compound, symmetry, system, theory, result, lab value
trigonal lanthanum lutetium oxide (LaLuO3), P3m1, -, DFT-LDA, calculated electronic band gap 4.00 eV, "LaLuO3 (perovskite, Pnma): optical gap 5.6 eV"
ScTeCl, -, sheet, DFT-LDA, valence band maximum below the vacuum level 7.03 eV, -
monoclinic Fe-Pt-Ni-Ag compound Fe3Pt6Ni2Ag, C2/m, "(010)-plane biaxial strain: +2.4%, cell clamped out of plane", DFT (PBE), DOS near E_F (about ±0.4 eV) 0.943 states/eV per atom; spin polarisation near the Fermi level -52.93 %; max. atomic spin moment m_s 3.263 μ_B; average of the two in-plane principal stresses (tension taken as positive) 9.566 GPa, -
TlPbI3, Cmcm, -, DFT (PBE), average electronic part of the relative permittivity 6.191; orientationally averaged refractive index in the long-wavelength limit 2.488, -